Computed values

LAK on r2SCAN geometries predicts that a Zn atom (bonded to 4 O; 3.98 Å from the defect) at an O vacancy holding one H (charge +1; as H on metal; the missing O was bonded to 1 In, 1 Ga and 1 Zn; nearest metals Zn at 2.0 Å, Ga at 2.0 Å, In at 2.5 Å, Ga at 2.7 Å and Ga at 3.1 Å) in InGaZnO<sub>4</sub> in the amorphous state (remark: such values missed their lab check; a learned potential made the glass) has a nuclear quadrupole coupling constant C_Q of ⁶⁷Zn of 20.4 MHz.